Nb5Si3 in contact with Si (001), with segregated Ga was studied in r²SCAN, where its specific interface energy γi equals 1.49 J m⁻².

CaF2 (110) deposited on CaCN2 (01-12) was studied in r2SCAN+rVV10, where its interfacial work of separation equals 1.15 J m⁻², its minimum interfacial distance equals 2.42 Å and its interface dipole barrier equals -1.31 eV.